## Ti2SiCN2 in P3m1
GGA-PBEsol results
formation energy per atom: -1.10 eV/atom